Relaxed structures from a DFT study of Al on Y's site next to Hf on Y's site in Y2O3 (Ia-3)

They can include metastable forms and reference structures, such as a clean host or a free molecule. Learned potentials proposed many of the starting structures, and made any amorphous part.

A periodic cell (AlHfO96Y62, charge +1), relaxed in HSE06:
160
Lattice="0 -10.5872 -10.5872 10.5872 0 10.5872 -10.5872 -10.5872 0" pbc="T T T"
O -1.579 -11.86 -9.425
O -4.138 -14.281 -9.325
O -6.551 -17.116 -8.972
Y -7.915 -18.573 -7.927
Y -4.945 -15.881 -7.938
Y -2.652 -13.239 -7.939
Y -0.352 -10.596 -7.915
O -6.57 -14.73 -6.914
O -4.028 -11.751 -6.9
O 1.297 -9.427 -6.905
O -6.239 -19.739 -6.624
O -4.129 -17.474 -6.561
O -1.173 -12.196 -6.558
O -8.945 -17.178 -6.472
O -3.691 -14.613 -6.456
O -1.597 -9.319 -6.446
Y -5.298 -13.235 -5.641
Y -0.001 -7.936 -5.64
Y -2.642 -16.215 -5.273
Y -7.945 -15.531 -5.299
Y -2.656 -10.936 -5.286
Y 2.645 -10.295 -5.324
Y 0.006 -13.22 -4.953
Y -5.26 -18.539 -4.943
O -6.892 -17.168 -4.165
O -3.674 -19.891 -4.111
O -1.59 -14.605 -4.131
O 1.596 -11.847 -4.111
O -3.693 -9.314 -4.126
O -1.15 -17.478 -4.005
O -6.463 -14.281 -4.036
O -4.141 -12.195 -4.017
O 1.157 -8.994 -4.043
O -1.174 -6.879 -4.042
O -4.015 -17.055 -3.687
O -9.335 -14.706 -3.706
O 1.276 -14.724 -3.716
O -1.271 -11.748 -3.692
O 4.022 -9.442 -3.729
Y -5.646 -15.898 -2.663
Y 2.645 -13.23 -2.651
Y 2.641 -7.95 -2.667
Y -2.648 -7.93 -2.656
Y -0.354 -5.282 -2.661
Y -2.627 -18.525 -2.626
Y -0.329 -15.881 -2.637
Y -7.948 -13.241 -2.65
Y -2.643 -13.236 -2.64
Y -4.944 -10.595 -2.632
Y 0.343 -10.586 -2.645
Y 5.634 -10.579 -2.649
O -1.243 -20.019 -1.58
O 1.289 -17.046 -1.586
O -4.022 -14.746 -1.619
O -6.555 -11.752 -1.571
O 4.021 -11.744 -1.61
O -1.282 -9.43 -1.595
O 1.265 -6.448 -1.617
O -1.154 -14.281 -1.262
O 1.159 -12.198 -1.265
O 6.462 -8.986 -1.264
O 4.127 -6.916 -1.279
O -1.168 -3.669 -1.283
O -6.914 -14.647 -1.207
O 3.689 -14.617 -1.172
O -9.408 -12.2 -1.219
O 6.897 -11.853 -1.179
O 1.601 -9.315 -1.166
O -4.127 -8.99 -1.236
O -1.607 -6.555 -1.171
O -1.578 -17.156 -1.139
O -3.684 -11.863 -1.143
Y -5.312 -13.286 -0.364
Y 5.291 -13.23 -0.355
Y -0.003 -7.933 -0.355
Y 0.023 -18.545 -0.326
Y 2.663 -16.239 0.005
Y -2.639 -15.543 -0.005
Y 2.64 -10.934 0
Y -2.651 -10.237 0.006
Y 7.945 -10.244 0.006
Y 2.653 -5.643 -0.006
Y -2.654 -4.939 -0.022
Y -7.884 -11.024 0.088
Y 5.29 -7.948 0.345
Y -0.002 -13.232 0.353
Y -5.268 -7.952 0.365
Y -0.006 -2.669 0.36
O -3.685 -6.574 1.144
O 1.598 -14.629 1.156
O -4.126 -14.29 1.239
O -6.684 -12.597 1.219
O -1.61 -11.838 1.152
O 3.682 -9.322 1.163
O 6.892 -6.563 1.159
O 1.643 -4.01 1.229
O 1.212 -17.534 1.292
O 4.127 -12.196 1.266
O -1.172 -8.974 1.274
O 9.433 -8.986 1.288
O 1.152 -6.89 1.267
O -6.642 -9.586 1.385
O -1.293 -14.688 1.633
O 1.257 -11.744 1.616
O 6.564 -9.432 1.61
O 4.02 -6.461 1.598
O -1.268 -4.149 1.594
O -4.046 -9.407 1.74
O 1.296 -1.261 1.733
Y 0.35 -15.887 2.644
Y -2.709 -13.194 2.577
Y 2.643 -13.232 2.644
Y 4.941 -10.59 2.648
Y 2.643 -7.946 2.647
Y 7.932 -7.936 2.65
Y 5.62 -5.275 2.614
Hf 2.625 -2.658 2.632
Y -0.361 -10.575 2.653
Al -5.385 -10.15 2.706
Y -2.609 -7.894 2.668
Y 0.354 -5.296 2.652
O -4.363 -11.467 3.524
O 3.938 -4.077 3.562
O 1.262 -9.428 3.708
O -1.256 -6.432 3.719
O 9.315 -6.441 3.686
O 1.138 -14.275 4.015
O -1.277 -12.172 4.008
O 4.132 -8.982 4.027
O 6.437 -6.856 4.018
O 1.191 -3.638 3.969
O 3.68 -11.861 4.138
O -1.604 -9.294 4.146
O 1.607 -6.553 4.138
O 6.828 -3.925 4.109
O 3.369 -1.443 4.1
Y 5.186 -2.551 4.851
Y 0.013 -7.936 4.977
Y -2.703 -10.891 5.271
Y 2.648 -10.242 5.306
Y 7.918 -5.6 5.274
Y 2.647 -4.93 5.28
Y -0.029 -13.212 5.62
Y 5.291 -7.936 5.639
O 8.971 -4.001 6.432
O 1.587 -11.856 6.463
O 3.682 -6.556 6.454
O 4.134 -3.67 6.508
O 6.415 -1.574 6.484
O 1.165 -8.986 6.605
O -1.292 -11.706 6.878
O 4.032 -9.432 6.906
O 6.563 -6.441 6.887
Y 4.943 -5.282 7.92
Y 7.92 -2.631 7.906
Y 0.36 -10.6 7.973
Y 2.666 -7.956 7.965
O 6.557 -4.121 8.961
O 4.159 -6.91 9.336
O 1.677 -9.336 9.522

A periodic cell (AlHfO96Y62, net moment 1 μB), relaxed in HSE06:
160
Lattice="0 -10.5872 -10.5872 10.5872 0 10.5872 -10.5872 -10.5872 0" pbc="T T T"
O -1.577 -11.854 -9.434
O -4.142 -14.285 -9.321
O -6.566 -17.145 -8.984
Y -7.999 -18.674 -8.019
Y -0.299 -10.536 -7.977
Y -4.96 -15.895 -7.939
Y -2.638 -13.228 -7.933
O -6.572 -14.733 -6.915
O -4.025 -11.751 -6.901
O 1.29 -9.444 -6.807
O -6.226 -19.778 -6.617
O -4.126 -17.476 -6.561
O -1.161 -12.194 -6.564
O -8.974 -17.184 -6.478
O -3.693 -14.617 -6.456
O -1.593 -9.31 -6.455
Y -5.295 -13.239 -5.639
Y 0.004 -7.935 -5.623
Y -2.641 -16.216 -5.267
Y -7.951 -15.547 -5.307
Y -2.636 -10.933 -5.301
Y 2.657 -10.305 -5.309
Y -5.266 -18.544 -4.951
Y 0.006 -13.219 -4.957
O -6.892 -17.17 -4.161
O -3.671 -19.892 -4.11
O -1.589 -14.608 -4.126
O 1.596 -11.852 -4.097
O -3.682 -9.314 -4.128
O -1.145 -17.483 -4.003
O -6.465 -14.282 -4.035
O -4.137 -12.196 -4.019
O 1.155 -8.988 -4.008
O -1.176 -6.875 -4.029
O -4.012 -17.057 -3.684
O -9.335 -14.71 -3.703
O 1.279 -14.731 -3.704
O -1.268 -11.748 -3.69
O 4.028 -9.437 -3.714
Y -5.644 -15.895 -2.662
Y 2.644 -7.951 -2.661
Y -2.648 -7.934 -2.653
Y -0.353 -5.281 -2.656
Y -2.609 -18.525 -2.609
Y -0.324 -15.9 -2.617
Y -7.944 -13.227 -2.633
Y -2.644 -13.237 -2.638
Y 2.643 -13.236 -2.646
Y -4.952 -10.6 -2.629
Y 0.344 -10.588 -2.639
Y 5.639 -10.576 -2.647
O -1.233 -20.035 -1.575
O 1.302 -17.06 -1.586
O -4.025 -14.742 -1.616
O -6.562 -11.743 -1.571
O 4.022 -11.743 -1.609
O -1.279 -9.431 -1.591
O 1.265 -6.448 -1.612
O -1.152 -14.283 -1.259
O 1.16 -12.199 -1.258
O 6.462 -8.984 -1.263
O 4.13 -6.913 -1.276
O -1.173 -3.675 -1.28
O -6.916 -14.647 -1.203
O 3.694 -14.615 -1.169
O -9.423 -12.201 -1.206
O 6.893 -11.855 -1.18
O 1.604 -9.316 -1.155
O -4.122 -8.993 -1.237
O -1.608 -6.557 -1.163
O -1.57 -17.167 -1.128
O -3.683 -11.86 -1.141
Y -5.333 -13.265 -0.356
Y 5.293 -13.231 -0.353
Y 0 -7.934 -0.354
Y 0.095 -18.625 -0.274
Y 2.659 -16.234 0.01
Y -2.636 -15.551 -0.005
Y 2.64 -10.937 0.003
Y -2.649 -10.236 0.007
Y 7.942 -10.236 0.012
Y 2.654 -5.647 -0.004
Y -2.657 -4.939 -0.016
Y -7.961 -10.965 0.155
Y 5.289 -7.947 0.348
Y -0.002 -13.232 0.357
Y -5.27 -7.958 0.367
Y -0.005 -2.676 0.371
O -3.688 -6.575 1.147
O 1.606 -14.603 1.155
O -4.132 -14.283 1.24
O -6.703 -12.596 1.228
O -1.609 -11.835 1.152
O 3.677 -9.323 1.162
O 6.877 -6.557 1.162
O 1.647 -4.04 1.234
O 1.177 -17.438 1.283
O 4.129 -12.196 1.266
O -1.163 -8.971 1.274
O 9.343 -8.947 1.282
O 1.152 -6.9 1.269
O -6.569 -9.615 1.378
O -1.3 -14.68 1.632
O 1.258 -11.739 1.62
O 6.54 -9.43 1.614
O 4.018 -6.463 1.6
O -1.27 -4.155 1.599
O -4.007 -9.409 1.75
O 1.275 -1.353 1.784
Y -2.715 -13.191 2.576
Y 2.642 -13.232 2.647
Y 4.94 -10.592 2.648
Y 2.644 -7.948 2.647
Y 5.619 -5.272 2.615
Hf 2.626 -2.678 2.64
Y 0.343 -15.882 2.652
Y -0.361 -10.576 2.652
Al -5.354 -10.154 2.707
Y -2.602 -7.889 2.667
Y 7.92 -7.932 2.658
Y 0.357 -5.303 2.656
O -4.346 -11.484 3.52
O 3.946 -4.099 3.58
O 1.264 -9.432 3.696
O -1.255 -6.43 3.724
O 9.3 -6.432 3.697
O 1.145 -14.265 4.021
O -1.272 -12.174 4.008
O 4.135 -8.983 4.022
O 6.425 -6.844 4.026
O 1.19 -3.666 3.983
O 3.685 -11.863 4.139
O -1.603 -9.296 4.145
O 1.61 -6.562 4.14
O 6.833 -3.925 4.111
O 3.366 -1.473 4.124
Y 5.187 -2.559 4.858
Y 0.013 -7.939 4.972
Y -2.7 -10.893 5.273
Y 2.652 -10.243 5.299
Y 7.917 -5.598 5.278
Y 2.648 -4.935 5.286
Y -0.024 -13.215 5.624
Y 5.299 -7.938 5.637
O 3.701 -6.55 6.438
O 8.971 -4.001 6.437
O 1.592 -11.859 6.46
O 4.136 -3.669 6.517
O 6.415 -1.575 6.486
O 1.17 -8.985 6.566
O -1.294 -11.711 6.87
O 4.043 -9.432 6.884
O 6.567 -6.444 6.895
Y 2.669 -7.951 7.94
Y 4.946 -5.286 7.924
Y 7.925 -2.627 7.911
Y 0.374 -10.595 7.963
O 6.559 -4.12 8.963
O 4.167 -6.91 9.329
O 1.717 -9.357 9.379

A periodic cell (AlHfO96Y62, charge -1), relaxed in HSE06:
160
Lattice="0 -10.5872 -10.5872 10.5872 0 10.5872 -10.5872 -10.5872 0" pbc="T T T"
O -1.597 -11.868 -9.433
O -4.143 -14.28 -9.318
O -6.557 -17.032 -8.984
Y -7.906 -18.587 -7.946
Y -4.949 -15.895 -7.931
Y -2.659 -13.244 -7.937
Y -0.374 -10.589 -7.915
O -6.567 -14.727 -6.892
O -4.028 -11.749 -6.911
O 1.221 -9.422 -6.918
O -1.18 -12.2 -6.559
O -4.112 -17.464 -6.542
O -6.618 -19.37 -6.414
O -9.019 -17.125 -6.448
O -3.687 -14.607 -6.445
O -1.628 -9.314 -6.45
Y -5.301 -13.238 -5.642
Y -0.002 -7.926 -5.646
Y 2.665 -10.224 -5.373
Y -2.647 -16.225 -5.272
Y -7.949 -15.536 -5.284
Y -2.656 -10.937 -5.291
Y 0.018 -13.212 -4.954
Y -5.318 -18.521 -4.946
O -1.562 -14.618 -4.157
O -3.68 -19.898 -4.117
O -6.902 -17.12 -4.096
O -4.134 -12.196 -4.051
O 1.599 -11.846 -4.114
O -3.689 -9.311 -4.128
O -1.151 -17.496 -4.011
O -6.455 -14.257 -4.02
O 1.159 -8.97 -4.039
O -1.178 -6.88 -4.031
O -4.007 -17.018 -3.659
O -9.326 -14.705 -3.682
O 1.289 -14.725 -3.714
O -1.258 -11.745 -3.71
O 4.023 -9.443 -3.659
Y -0.321 -15.893 -2.653
Y -2.636 -13.255 -2.675
Y 2.654 -13.218 -2.667
Y 0.359 -10.579 -2.665
Y 5.638 -10.58 -2.651
Y 2.65 -7.937 -2.654
Y -0.349 -5.288 -2.65
Y -2.647 -18.526 -2.639
Y -5.641 -15.858 -2.622
Y -7.917 -13.235 -2.605
Y -4.928 -10.597 -2.638
Y -2.649 -7.937 -2.639
O -1.274 -20.029 -1.597
O 1.288 -17.057 -1.611
O -4.006 -14.706 -1.592
O 4.031 -11.755 -1.604
O -6.531 -11.725 -1.559
O -1.265 -9.422 -1.619
O 1.266 -6.438 -1.593
O -1.132 -14.295 -1.285
O 1.175 -12.193 -1.276
O -3.59 -11.847 -1.282
O 6.453 -8.989 -1.261
O 4.131 -6.901 -1.253
O -1.168 -3.684 -1.269
O -1.582 -17.164 -1.16
O -6.903 -14.631 -1.18
O 3.683 -14.613 -1.178
O -9.425 -12.205 -1.215
O 6.898 -11.865 -1.167
O 1.605 -9.316 -1.158
O -4.123 -8.993 -1.235
O -1.607 -6.559 -1.161
Y 5.288 -13.24 -0.353
Y 0.016 -18.543 -0.338
Y -5.217 -13.158 -0.256
Y -0.002 -7.942 -0.348
Y 2.654 -16.24 0.008
Y -2.633 -15.556 -0.018
Y 2.65 -10.937 -0.005
Y -2.646 -10.289 -0.02
Y 7.939 -10.247 0
Y 2.661 -5.614 0.008
Y -2.661 -4.953 -0.003
Y -7.894 -10.989 0.096
Y 0.026 -13.244 0.332
Y 5.287 -7.949 0.346
Y -5.325 -7.976 0.382
Y -0.006 -2.671 0.371
O -1.529 -11.857 1.137
O -6.962 -9.276 1.059
O 6.893 -6.585 1.149
O 1.623 -14.611 1.16
O -6.843 -12.716 1.16
O 3.683 -9.324 1.163
O -3.678 -6.562 1.174
O 1.594 -4.032 1.249
O 1.141 -17.463 1.259
O -4.102 -14.366 1.256
O 4.142 -12.195 1.267
O -1.159 -8.986 1.272
O 9.42 -8.989 1.274
O 1.152 -6.901 1.277
O -1.268 -14.709 1.593
O 1.29 -11.742 1.609
O 6.559 -9.438 1.609
O 4.017 -6.468 1.609
O -1.282 -4.156 1.608
O -4.001 -9.366 1.744
O 1.261 -1.263 1.77
Al -4.708 -10.941 2.115
Y 0.352 -15.885 2.648
Y -2.663 -13.23 2.567
Y 2.65 -13.238 2.649
Y -0.342 -10.588 2.645
Y 4.942 -10.591 2.647
Y 2.643 -7.948 2.645
Y 7.93 -7.936 2.645
Y 5.62 -5.287 2.621
Y -2.615 -7.897 2.674
Y 0.345 -5.308 2.657
Hf 2.593 -2.653 2.664
O 3.936 -4.091 3.58
O -4.111 -11.59 3.671
O 1.276 -9.434 3.701
O -1.25 -6.44 3.728
O 9.289 -6.434 3.681
O 1.155 -14.252 4.024
O -1.21 -12.187 4.013
O 4.137 -8.983 4.026
O 6.432 -6.875 4.02
O 1.177 -3.66 3.985
O 3.686 -11.856 4.136
O -1.583 -9.308 4.149
O 1.612 -6.561 4.14
O 6.835 -3.965 4.116
O 3.411 -1.453 4.11
Y 5.211 -2.577 4.878
Y 0.015 -7.946 4.971
Y -2.657 -10.903 5.301
Y 2.65 -10.246 5.307
Y 7.917 -5.611 5.281
Y 2.651 -4.941 5.283
Y -0.005 -13.22 5.639
Y 5.291 -7.941 5.643
O 8.975 -4.013 6.441
O 1.605 -11.855 6.474
O 3.681 -6.564 6.45
O 4.144 -3.684 6.513
O 6.424 -1.598 6.522
O 1.169 -8.99 6.582
O -1.281 -11.739 6.9
O 4.034 -9.434 6.896
O 6.557 -6.447 6.892
Y 4.937 -5.294 7.93
Y 7.924 -2.645 7.922
Y 0.359 -10.601 7.975
Y 2.664 -7.974 7.975
O 6.556 -4.136 8.972
O 4.156 -6.899 9.319
O 1.594 -9.354 9.44

A periodic cell (AlHfO96Y62, charge +1), relaxed in DD-r2SCAN (26.7% exact exchange):
160
Lattice="0 -10.5661 -10.5661 10.5661 0 10.5661 -10.5661 -10.5661 0" pbc="T T T"
O -1.574 -11.838 -9.407
O -4.128 -14.255 -9.307
O -6.535 -17.085 -8.953
Y -7.894 -18.542 -7.91
Y -4.936 -15.852 -7.923
Y -2.645 -13.214 -7.923
Y -0.346 -10.577 -7.899
O -6.555 -14.702 -6.901
O -4.018 -11.729 -6.886
O 1.296 -9.411 -6.892
O -6.22 -19.71 -6.613
O -4.12 -17.442 -6.549
O -8.924 -17.146 -6.459
O -1.169 -12.174 -6.545
O -3.682 -14.586 -6.443
O -1.592 -9.303 -6.433
Y -5.285 -13.21 -5.628
Y 0.001 -7.921 -5.627
Y -2.635 -16.183 -5.262
Y -7.928 -15.503 -5.289
Y -2.649 -10.914 -5.275
Y 2.643 -10.278 -5.314
Y -5.249 -18.504 -4.936
Y 0.009 -13.195 -4.945
O -6.877 -17.135 -4.158
O -3.665 -19.853 -4.102
O -1.585 -14.577 -4.122
O 1.596 -11.825 -4.102
O -3.684 -9.298 -4.117
O -1.146 -17.445 -3.996
O -6.449 -14.253 -4.028
O -4.131 -12.173 -4.008
O 1.157 -8.977 -4.035
O -1.17 -6.867 -4.034
O -4.006 -17.023 -3.679
O -9.315 -14.677 -3.699
O 1.276 -14.697 -3.709
O -1.266 -11.726 -3.684
O 4.016 -9.424 -3.722
Y -5.631 -15.868 -2.658
Y -2.641 -7.916 -2.65
Y 2.637 -7.935 -2.661
Y -0.35 -5.272 -2.657
Y -2.621 -18.49 -2.62
Y -0.324 -15.85 -2.631
Y -7.93 -13.215 -2.644
Y -2.636 -13.211 -2.634
Y 2.642 -13.206 -2.645
Y -4.934 -10.576 -2.627
Y 0.342 -10.567 -2.64
Y 5.623 -10.559 -2.643
O -1.238 -19.98 -1.576
O 1.288 -17.013 -1.583
O -4.013 -14.718 -1.615
O -6.54 -11.728 -1.567
O 4.015 -11.722 -1.606
O -1.278 -9.412 -1.592
O 1.264 -6.435 -1.614
O -1.15 -14.253 -1.258
O 1.158 -12.175 -1.262
O 6.451 -8.969 -1.261
O 4.12 -6.903 -1.275
O -1.164 -3.662 -1.281
O -6.899 -14.618 -1.203
O 3.683 -14.59 -1.169
O -9.387 -12.176 -1.215
O 6.885 -11.83 -1.176
O 1.6 -9.297 -1.163
O -4.117 -8.974 -1.234
O -1.603 -6.543 -1.169
O -1.573 -17.123 -1.136
O -3.676 -11.841 -1.14
Y -5.3 -13.26 -0.36
Y 5.282 -13.205 -0.352
Y -0.001 -7.918 -0.353
Y 0.024 -18.508 -0.322
Y 2.66 -16.207 0.007
Y -2.632 -15.515 -0.003
Y 2.636 -10.912 0
Y -2.645 -10.219 0.008
Y 7.931 -10.227 0.006
Y 2.649 -5.631 -0.005
Y -2.647 -4.933 -0.022
Y -7.866 -11 0.091
Y 5.281 -7.933 0.343
Y -0.002 -13.206 0.352
Y -5.256 -7.94 0.363
Y -0.003 -2.665 0.358
O -3.676 -6.563 1.142
O 1.597 -14.601 1.154
O -4.118 -14.263 1.237
O -6.668 -12.57 1.222
O -1.606 -11.815 1.151
O 3.676 -9.304 1.161
O 6.879 -6.551 1.158
O 1.645 -4.002 1.23
O 1.213 -17.502 1.29
O 4.121 -12.173 1.264
O -1.169 -8.956 1.271
O 9.416 -8.97 1.287
O 1.15 -6.877 1.265
O -6.625 -9.572 1.387
O -1.29 -14.659 1.631
O 1.256 -11.722 1.614
O 6.552 -9.415 1.607
O 4.013 -6.45 1.596
O -1.263 -4.143 1.592
O -4.038 -9.393 1.739
O 1.295 -1.263 1.732
Y 0.348 -15.857 2.638
Y -2.708 -13.164 2.574
Y 2.639 -13.207 2.639
Y -0.356 -10.555 2.648
Y 4.934 -10.57 2.643
Y 2.639 -7.931 2.642
Y 7.917 -7.922 2.646
Y 0.353 -5.287 2.648
Y 5.607 -5.265 2.61
Hf 2.621 -2.655 2.627
Al -5.371 -10.136 2.699
Y -2.603 -7.88 2.662
O -4.353 -11.447 3.512
O 3.93 -4.068 3.554
O 1.261 -9.411 3.701
O -1.252 -6.421 3.712
O 9.297 -6.431 3.679
O 1.137 -14.248 4.007
O -1.273 -12.149 4.001
O 4.125 -8.965 4.02
O 6.425 -6.845 4.01
O 1.194 -3.629 3.96
O 3.674 -11.838 4.131
O -1.6 -9.277 4.138
O 1.605 -6.541 4.13
O 6.815 -3.919 4.102
O 3.363 -1.442 4.088
Y 5.176 -2.546 4.843
Y 0.013 -7.922 4.97
Y -2.698 -10.869 5.259
Y 2.644 -10.224 5.296
Y 7.903 -5.587 5.262
Y 2.645 -4.924 5.269
Y -0.027 -13.186 5.607
Y 5.283 -7.921 5.626
O 3.676 -6.544 6.442
O 8.954 -3.994 6.419
O 1.586 -11.833 6.451
O 4.128 -3.663 6.495
O 6.402 -1.573 6.471
O 1.164 -8.969 6.593
O -1.288 -11.682 6.864
O 4.025 -9.414 6.893
O 6.551 -6.43 6.874
Y 2.662 -7.941 7.949
Y 4.937 -5.273 7.905
Y 7.905 -2.626 7.889
Y 0.359 -10.58 7.959
O 6.546 -4.113 8.943
O 4.153 -6.898 9.319
O 1.677 -9.319 9.505

A periodic cell (AlHfO96Y62, net moment 1 μB), relaxed in DD-r2SCAN (26.7% exact exchange):
160
Lattice="0 -10.5661 -10.5661 10.5661 0 10.5661 -10.5661 -10.5661 0" pbc="T T T"
O -1.573 -11.831 -9.418
O -4.133 -14.257 -9.304
O -6.553 -17.115 -8.964
Y -7.982 -18.643 -8.006
Y -0.294 -10.517 -7.962
Y -4.953 -15.864 -7.925
Y -2.632 -13.203 -7.919
O -6.558 -14.704 -6.902
O -4.017 -11.729 -6.889
O 1.286 -9.427 -6.791
O -6.209 -19.745 -6.609
O -1.157 -12.168 -6.554
O -4.118 -17.443 -6.55
O -8.952 -17.152 -6.469
O -3.685 -14.589 -6.446
O -1.59 -9.292 -6.444
Y -5.284 -13.213 -5.627
Y 0.004 -7.92 -5.612
Y -2.636 -16.182 -5.257
Y -7.935 -15.519 -5.298
Y -2.631 -10.91 -5.292
Y 2.654 -10.286 -5.299
Y 0.008 -13.193 -4.951
Y -5.256 -18.508 -4.946
O -6.878 -17.136 -4.154
O -3.663 -19.853 -4.103
O -1.585 -14.579 -4.119
O 1.595 -11.829 -4.09
O -3.674 -9.297 -4.121
O -1.143 -17.448 -3.996
O -6.451 -14.254 -4.028
O -4.128 -12.173 -4.012
O 1.154 -8.97 -4.001
O -1.173 -6.861 -4.023
O -4.005 -17.025 -3.677
O -9.316 -14.68 -3.697
O 1.277 -14.702 -3.699
O -1.265 -11.725 -3.684
O 4.021 -9.417 -3.708
Y -5.631 -15.863 -2.658
Y 2.639 -7.935 -2.656
Y -0.351 -5.27 -2.653
Y -2.604 -18.489 -2.605
Y -0.32 -15.868 -2.613
Y -7.928 -13.2 -2.629
Y -2.637 -13.211 -2.634
Y 2.638 -13.21 -2.642
Y -4.944 -10.579 -2.625
Y 0.342 -10.568 -2.635
Y 5.627 -10.555 -2.642
Y -2.642 -7.919 -2.649
O -1.23 -19.996 -1.573
O 1.3 -17.026 -1.584
O -4.016 -14.712 -1.613
O -6.55 -11.717 -1.566
O 4.014 -11.719 -1.608
O -1.276 -9.412 -1.59
O 1.263 -6.434 -1.61
O -1.149 -14.254 -1.257
O 1.158 -12.175 -1.257
O 6.449 -8.966 -1.261
O 4.122 -6.899 -1.274
O -1.17 -3.667 -1.279
O -6.902 -14.617 -1.201
O 3.688 -14.586 -1.167
O -9.404 -12.176 -1.204
O 6.879 -11.831 -1.179
O 1.602 -9.298 -1.153
O -4.114 -8.975 -1.236
O -1.605 -6.544 -1.162
O -1.564 -17.134 -1.125
O -3.676 -11.837 -1.138
Y -5.322 -13.238 -0.353
Y 5.283 -13.204 -0.351
Y 0 -7.918 -0.353
Y 0.095 -18.587 -0.272
Y 2.655 -16.201 0.011
Y -2.63 -15.522 -0.005
Y 2.635 -10.913 0.001
Y -2.644 -10.217 0.007
Y 7.926 -10.218 0.011
Y 2.649 -5.633 -0.004
Y -2.652 -4.932 -0.018
Y -7.945 -10.939 0.155
Y 5.278 -7.931 0.344
Y -0.003 -13.206 0.355
Y -5.26 -7.947 0.364
Y -0.003 -2.673 0.367
O -1.606 -11.811 1.15
O -3.681 -6.563 1.143
O 1.604 -14.574 1.152
O -4.124 -14.255 1.237
O -6.69 -12.57 1.229
O 3.67 -9.305 1.158
O 6.864 -6.543 1.158
O 1.648 -4.031 1.233
O 1.176 -17.402 1.279
O 4.121 -12.172 1.262
O -1.161 -8.952 1.27
O 9.324 -8.929 1.278
O 1.149 -6.886 1.265
O -6.549 -9.601 1.376
O -1.297 -14.65 1.629
O 1.256 -11.716 1.616
O 6.527 -9.411 1.61
O 4.009 -6.451 1.596
O -1.266 -4.149 1.594
O -3.999 -9.393 1.749
O 1.272 -1.356 1.78
Y 0.34 -15.851 2.644
Y -2.713 -13.161 2.572
Y 2.637 -13.206 2.64
Y -0.358 -10.555 2.646
Y 4.933 -10.572 2.641
Y 2.639 -7.932 2.64
Y 5.605 -5.261 2.609
Hf 2.62 -2.674 2.633
Al -5.341 -10.137 2.698
Y -2.597 -7.873 2.659
Y 7.904 -7.917 2.652
Y 0.354 -5.292 2.651
O -4.338 -11.461 3.507
O 3.937 -4.09 3.57
O 1.262 -9.413 3.688
O -1.252 -6.417 3.715
O 9.282 -6.421 3.689
O 1.143 -14.237 4.012
O -1.27 -12.15 3.998
O 4.127 -8.964 4.012
O 6.412 -6.83 4.016
O 1.191 -3.656 3.972
O 3.678 -11.84 4.13
O -1.601 -9.278 4.135
O 1.607 -6.548 4.13
O 6.819 -3.917 4.103
O 3.357 -1.471 4.111
Y 5.175 -2.552 4.847
Y 0.012 -7.923 4.963
Y -2.696 -10.87 5.258
Y 2.647 -10.224 5.287
Y 7.901 -5.584 5.266
Y 2.645 -4.927 5.273
Y -0.024 -13.188 5.609
Y 5.289 -7.923 5.622
O 1.59 -11.835 6.445
O 3.695 -6.537 6.424
O 8.953 -3.992 6.423
O 4.129 -3.662 6.503
O 6.402 -1.572 6.471
O 1.168 -8.966 6.552
O -1.292 -11.686 6.854
O 4.035 -9.413 6.869
O 6.554 -6.431 6.88
Y 0.371 -10.574 7.945
Y 2.665 -7.934 7.922
Y 4.939 -5.275 7.907
Y 7.909 -2.621 7.893
O 6.547 -4.112 8.943
O 4.16 -6.897 9.31
O 1.716 -9.339 9.357
